When Au$_2$Bi in P6$_3$/mmc is calculated with PET-OMAD-S (machine-learned potential), the ΔH$_f$ is 0.08 eV atom⁻¹. We ran rev-vdW-DF2 on Mo$_4$S$_4$SeTe$_3$ in P3m1 (-0.5% isotropic strain within the (0001) plane) and found that its unit cell dimension a is 3.303 Å, its unit cell dimension c is 26.19 Å, its mass density is 6.533 g/cm^3, its average nearest-neighbor distance ⟨d$_{NN}$⟩ is 2.507 Å, its minimum distance from S to its nearest neighbors is 2.419 Å and its longest S–neighbour distance in the first coordination sphere is 2.432 Å.